DFT results

Crystal, Symmetry, Functional, a-axis length [Å], Cell length b [Å], c-axis length [Å]
CuZnO2, Pmma, DFT-PBEsol, 5.485, 5.498, 3.378
AgSbBr4, P2/m, PBE+D3(BJ), 6.244, 4.060, 7.130